Calculated properties

diamond-cubic germanium
functional: optB88-vdW
density of states within about 0.4 eV of the Fermi level: 0.049 states/eV per atom

NiSi2 (space group Fm-3m), Co substituting for Ni, 25% Co
functional: PBEsol
remark: doubtful
density of states within about 0.4 eV of the Fermi level: 0.167 states/eV per atom

LiPd2Sn (space group Fm-3m), neutral Pd vacancy (VPd), supercell of 32 atoms
functional: vdW-DF-cx
density of states within about 0.4 eV of the Fermi level: 0.386 states/eV per atom

HfCoB (space group P-62m)
functional: LDA
remark: doubtful: the average over energy may be far from the value at the Fermi level itself, and can even change the other way
density of states within about 0.4 eV of the Fermi level: 0.431 states/eV per atom

vacancy-ordered double perovskite potassium hexabromoosmate, substitutional Cl on the Br site (ClBr), site fraction 1/24
functional: PBEsol
density of states within about 0.4 eV of the Fermi level: 0.453 states/eV per atom
spin polarisation near the Fermi level: -63.87 %
net spin moment of the cell: 8 μB
largest spin moment on one atom: 1.404 μB

D023 zirconium trialuminide (space group I4/mmm), substitutional W on the Zr site (WZr), doped with 12.5% tungsten
functional: PBE
density of states within about 0.4 eV of the Fermi level: 0.307 states/eV per atom

Fe3Ni4 (space group R-3m)
functional: r²SCAN
density of states within about 0.4 eV of the Fermi level: 0.815 states/eV per atom
spin polarisation near the Fermi level: -67.16 %
largest spin moment on one atom: 2.850 μB

Nb4NiSn (space group P4/mcc)
functional: PW91
density of states within about 0.4 eV of the Fermi level: 0.939 states/eV per atom